{"compound": "OsRuHf3MgBa6O18", "space_group": "Pm", "method": "r²SCAN", "largest local moment [Bohr magnetons]": 1.49, "Js [T]": 0.00, "min(E_non-FM) − EFM [meV per magnetic atom]": -35.2}
{"compound": "CaYMnFeC4", "space_group": "Pmm2", "method": "r²SCAN", "ρ_calc [g/cm3]": 4.70, "cohesive energy of the solid [eV per atom]": 5.77, "Fermi-level density of states [per eV per atom]": 0.232}
{"compound": "Na15Sn4ReO18F2", "space_group": "P-1", "method": "r2SCAN+rVV10", "magnetic moment per atom [μB per atom]": 0.00}
{"compound": "spinel ZnIn2O4", "space_group": "Fd-3m", "method": "r²SCAN", "formation energy from the elements [eV per atom]": -1.76}
{"compound": "MnTbAsTe", "space_group": "Pmmn", "method": "HSE06", "remark": "4f levels left out", "calculated smallest direct gap [eV]": 0.65, "calculated Eg^SOC [eV]": 0.53}
{"compound": "Ru3CrSi2 (11-20) surface", "space_group": "P-3m1", "method": "r²SCAN", "specific surface energy [J/m2]": 2.33}
{"compound": "Mg2Ti2Se5", "space_group": "C2/m", "method": "r2SCAN+rVV10", "mean atomic volume [Å3/atom]": 20.7}
{"compound": "Y2SrBaS5", "space_group": "Pnma", "method": "r²SCAN", "mean atomic volume [Å3/atom]": 27.9}